DFT results

- Y2SnTe4 (P1), Cm-ordered: DFT-HSE06 energy relative to the C2/m order 5.234 meV/atom
- WSn2S4Se2 (P1), P1-ordered: TM (remark: doubtful: it includes the strain energy of another functional's geometry) energy relative to the C2/m order -74.76 meV/atom
- WOBr2I2 (P1): r2SCAN+rVV10 energy relative to the C2/m order 6.198 meV/atom
- Li2TaO3 (C2/c): RPA@r2SCAN energy relative to the C2/m order 57.64 meV/atom
- PbSnTe2 (P2/m): B1WC (remark: doubtful: it includes the strain energy of another functional's geometry) energy relative to the C2/m order 3.847 meV/atom
- SrCa2In2As4 (P1), Cm-ordered: DFT-HSE06 (remark: doubtful: it includes the strain energy of another functional's geometry) energy relative to the C2/m order 15.03 meV/atom
- In2BiSe (R-3m): DFT-HSE06 (remark: doubtful: it includes the strain energy of another functional's geometry) energy relative to the C2/m order 41.82 meV/atom
- TaNb2MoC4 (P1), Cm-ordered: PET-MAD-S 1.6 (machine-learned potential) (remark: doubtful: the cells may differ in a second way, such as a distortion that only some of them made, so their differences needn't come from the stated change) energy relative to the C2/m order -5.019 meV/atom